Bi₄SnSe₇ (space group P3̄m1) by r2SCAN+rVV10 → density 7.283 g/cm³, mean distance to the nearest neighbour 2.903 Å, lattice constant a 4.157 Å, lattice constant c 22.96 Å, mean distance from the Bi site to its 6 nearest neighbours 2.970 Å [expt.: Bi4SnSe7 (trigonal): density 7.324 g/cm³ (calculated from X-ray cell)]
AlGa₂B₂N₅ (space group Cm) by r²SCAN → density 4.857 g/cm³, mean distance to the nearest neighbour 1.681 Å, lattice constant a 15.37 Å, lattice constant b 2.925 Å, lattice constant c 4.070 Å, β of the conventional cell 105.3 °
LaSbO₄ (space group C2/c) by GGA-PBEsol → density 6.384 g/cm³, mean distance to the nearest neighbour 1.995 Å, lattice constant a 7.550 Å, lattice constant b 11.59 Å, lattice constant c 5.336 Å, β of the conventional cell 133.6 °
B2 CoTi (space group Pm3̄m), ε_biax = +2% in the (110) plane by r²SCAN → density 6.488 g/cm³, mean distance to the nearest neighbour 2.580 Å, shortest distance from Ti to its first shell of neighbours 2.580 Å, longest distance from Ti to its first shell of neighbours 2.638 Å, strain normal to the (110) plane -1.410 %
PbBaTe₂ (space group R3̄m) by r²SCAN → density 6.312 g/cm³, mean distance to the nearest neighbour 3.366 Å, lattice constant a 4.813 Å, lattice constant c 23.59 Å, mean distance from the Ba site to its 6 nearest neighbours 3.486 Å
SnScO₂ (space group R3̄m) by r²SCAN → density 5.463 g/cm³, mean distance to the nearest neighbour 2.169 Å, lattice constant a 3.203 Å, lattice constant c 20.08 Å, mean distance from the Sc site to its 6 nearest neighbours 2.126 Å
Al₂Ru (space group P4/mmm) by r²SCAN → density 5.150 g/cm³, mean distance to the nearest neighbour 2.533 Å, lattice constant a 4.195 Å, lattice constant c 2.840 Å, mean distance from the Al site to its 15 nearest neighbours 3.214 Å [expt.: Al2Ru (Fddd): density 6.206 g/cm³ (X-ray)]
RhSn2 (space group Fm-3m), +1% biaxial strain in the (001) plane by r²SCAN → density 8.764 g/cm³, mean distance to the nearest neighbour 2.757 Å, shortest distance from Sn to its first shell of neighbours 2.757 Å, longest distance from Sn to its first shell of neighbours 2.757 Å, strain normal to the (001) plane -1.074 % [expt.: unstrained RhSn2 (CoGe2 type): density 9.39 g/cm³ (low-temperature form)]
CsCdInBr2Cl4 (space group C2) by r²SCAN → density 3.428 g/cm³, mean distance to the nearest neighbour 2.687 Å, lattice constant a 6.903 Å, lattice constant b 11.68 Å, lattice constant c 7.965 Å, β of the conventional cell 93.41 °
Ga₂BaSe₄ (space group I4/m) by r²SCAN → density 4.842 g/cm³, mean distance to the nearest neighbour 2.551 Å, lattice constant a 8.160 Å, lattice constant c 6.105 Å, mean distance from the Ga site to its 4 nearest neighbours 2.421 Å [expt.: Ga2BaSe4 (SrAl2Se4 type, Cccm): density 4.78 g/cm³ (directly measured density)]
BiCd₄ (space group P3̄m1) by r²SCAN → density 8.890 g/cm³, mean distance to the nearest neighbour 3.081 Å, lattice constant a 3.401 Å, lattice constant c 12.28 Å, mean distance from the Cd site to its 12 nearest neighbours 3.250 Å
SnSTe (space group R3̄m) by r2SCAN+D3(BJ) → density 5.629 g/cm³, mean distance to the nearest neighbour 2.727 Å, lattice constant a 3.886 Å, lattice constant c 37.68 Å, mean distance from the Sn site to its 3 nearest neighbours 2.643 Å
VSiW (space group I4mm) by r²SCAN → density 10.56 g/cm³, mean distance to the nearest neighbour 2.624 Å, lattice constant a 3.184 Å, lattice constant c 8.151 Å, mean distance from the Si site to its 8 nearest neighbours 2.634 Å
KRuO3 (space group P4/mmm) by r²SCAN → density 5.397 g/cm³, mean distance to the nearest neighbour 2.091 Å, lattice constant a 3.854 Å, lattice constant c 3.898 Å, mean distance from the Ru site to its 5 nearest neighbours 1.931 Å
Mn4Zn3GaSi4 (space group Amm2) by r²SCAN → density 5.978 g/cm³, mean distance to the nearest neighbour 2.454 Å, lattice constant a 5.291 Å, lattice constant b 5.290 Å, lattice constant c 11.87 Å, mean distance from the Si site to its 9 nearest neighbours 2.550 Å
Pb₂Sn₃Si₃ (space group P3m1) by r²SCAN → density 5.818 g/cm³, mean distance to the nearest neighbour 2.641 Å, lattice constant a 4.400 Å, lattice constant c 14.55 Å, mean distance from the Pb site to its 4 nearest neighbours 2.726 Å
Sr₄AsP₁₁ (space group P1) by HSE → density 3.316 g/cm³, mean distance to the nearest neighbour 2.419 Å, lattice constant a 6.249 Å, lattice constant b 7.977 Å, lattice constant c 8.071 Å, mean distance from the Sr site to its 10 nearest neighbours 3.338 Å
Re₃S₅Se (space group P3m1) by r2SCAN+D3(BJ) → density 7.966 g/cm³, mean distance to the nearest neighbour 2.395 Å, lattice constant a 3.284 Å, lattice constant c 17.80 Å, mean distance from the Re site to its 6 nearest neighbours 2.404 Å
AgTeS (space group P1) by GGA-PBEsol → density 5.938 g/cm³, mean distance to the nearest neighbour 2.407 Å, lattice constant a 6.523 Å, lattice constant b 6.684 Å, lattice constant c 7.882 Å, mean distance from S to its nearest neighbour 2.053 Å
NaN₃ (space group I4/mcm) by r²SCAN → density 2.170 g/cm³, mean distance to the nearest neighbour 1.546 Å, lattice constant a 5.681 Å, lattice constant c 6.166 Å, mean distance from the Na site to its 8 nearest neighbours 2.666 Å [expt.: NaN3 (R-3m): density 1.85 g/cm³ (298 K)]
SnSi₄Ge₂C (space group Cm) by r²SCAN → density 4.199 g/cm³, mean distance to the nearest neighbour 2.189 Å, lattice constant a 12.45 Å, lattice constant b 3.738 Å, lattice constant c 6.696 Å, β of the conventional cell 99.81 °
Sn₂C (space group Fm3̄m) by r²SCAN → density 6.587 g/cm³, mean distance to the nearest neighbour 2.733 Å, lattice constant a 6.312 Å, mean distance from the Sn site to its 4 nearest neighbours 2.733 Å
Mg₂STe (space group P3m1) by r²SCAN → density 3.102 g/cm³, mean distance to the nearest neighbour 2.556 Å, lattice constant a 4.275 Å, lattice constant c 21.14 Å, mean distance from the Mg site to its 4 nearest neighbours 2.633 Å
CdCoRhSc (space group Imm2) by GGA-PBEsol → density 8.715 g/cm³, mean distance to the nearest neighbour 2.703 Å, mean distance from Co to its 8 nearest neighbours 2.703 Å